At the r2SCAN+rVV10 level, Co3Ta4Se12 (P-1) shows a mass per unit volume of 7.64 g/cm3, an E_hull (compound itself excluded from the hull) of -8 meV/atom and an atomisation energy per atom of 4.99 eV atom⁻¹.